First-principles data

- amorphous Al59Y29Hf12 oxide: r²SCAN+rVV10 (remark: a learned potential made the glass) mean Born charge (Al) 2.75 e, mean Born charge (Hf) 4.59 e, mean Born charge (O) -2.07 e, mean Born charge (Y) 3.68 e
- amorphous Hf73Al27 oxide: r²SCAN+rVV10 (remark: a learned potential made the glass) density 8.130 g/cm³, Young's modulus 154.671 GPa, mean coordination of the cations 5.967, mean bond length 2.044 Å, formation energy -3.598 eV/atom
- amorphous Hf₀.₆₃Ta₀.₁₉Y₀.₁₂Si₀.₀₆O₂.₀₃₅: r2SCAN meta-GGA (remark: a learned potential made the glass) static dielectric constant 18.198
- amorphous Hf₀.₅₃Mg₀.₄₇O₁.₅₃: r²SCAN+rVV10 (remark: a learned potential made the glass) density 7.266 g/cm³, Young's modulus 148.233 GPa, mean coordination of the cations 5.718, mean bond length 2.078 Å, formation energy -3.419 eV/atom
- amorphous Si₀.₄₅La₀.₃₆Ta₀.₁₉O₁.₉₁₅: r2SCAN meta-GGA (remark: a learned potential made the glass) formation energy -3.237 eV/atom
- amorphous Ta₀.₆₄La₀.₃₆O₂.₁₄: r²SCAN+rVV10 (remark: a learned potential made the glass) harmonic heat capacity (100 K) 0.142 J/(g K), harmonic heat capacity (150 K) 0.200 J/(g K), harmonic heat capacity (200 K) 0.243 J/(g K), harmonic heat capacity (250 K) 0.276 J/(g K), harmonic heat capacity (300 K) 0.300 J/(g K), harmonic heat capacity (400 K) 0.331 J/(g K)
- amorphous Ge₁₀Sb₃₇Te₅₃: r²SCAN with HSE06's shift (remark: a learned potential made the glass; this method failed a lab check: Tauc gap, between like materials) calculated Tauc gap 0.585 eV
- amorphous Si₀.₅₂Sr₀.₃₅Al₀.₁₃O₁.₅₈₅: r²SCAN+rVV10 (remark: a learned potential made the glass; this method failed its lab check; its conductivities tend to be low) Allen-Feldman thermal conductivity at 300 K 0.635 W/(m K), thermal diffusivity at 300 K 0.340 mm²/s
- amorphous GeSe4: r²SCAN+rVV10 (remark: a learned potential made the glass) electronic dielectric constant 6.38, static dielectric constant 7.92
- amorphous Y₀.₇₁Si₀.₂₉O₁.₆₄₅: r²SCAN+rVV10 (remark: a learned potential made the glass) mean Born charge (O) -2.15 e, mean Born charge (Si) 3.11 e, mean Born charge (Y) 3.70 e
- amorphous B₁₂Fe₈₃P₅: r2SCAN meta-GGA (remark: a learned potential made the glass) harmonic heat capacity (500 K) 0.484 J/(g K), harmonic heat capacity (600 K) 0.491 J/(g K)
- amorphous Ta₀.₅₄Pb₀.₂₅Zr₀.₂₁O₂.₀₂: r²SCAN+rVV10 (remark: a learned potential made the glass) harmonic heat capacity (100 K) 0.136 J/(g K), harmonic heat capacity (150 K) 0.191 J/(g K), harmonic heat capacity (200 K) 0.233 J/(g K), harmonic heat capacity (250 K) 0.265 J/(g K), harmonic heat capacity (300 K) 0.288 J/(g K), harmonic heat capacity (400 K) 0.318 J/(g K)
- amorphous Si₀.₆₁Al₀.₃₉OxNy (N/(N+O) = 0.26): r²SCAN+rVV10 (remark: a learned potential made the glass) mean Born charge (Al) 2.79 e, mean Born charge (N) -2.14 e, mean Born charge (O) -1.83 e, mean Born charge (Si) 3.21 e
- amorphous Ta₀.₅₂Ba₀.₁₉Ti₀.₁₇Nb₀.₁₂O₂.₁₃: r²SCAN+rVV10 (remark: a learned potential made the glass) harmonic heat capacity (500 K) 0.399 J/(g K), harmonic heat capacity (600 K) 0.413 J/(g K)
- amorphous Hf₀.₅₅Y₀.₃₃Mg₀.₁₂O₁.₇₁₅: r²SCAN+rVV10 (remark: a learned potential made the glass) density 7.498 g/cm³, Young's modulus 134.233 GPa, mean coordination of the cations 6.234, mean bond length 2.166 Å, formation energy -3.708 eV/atom
- amorphous Si61Al33B6 oxide: r2SCAN meta-GGA (remark: a learned potential made the glass) static dielectric constant 4.702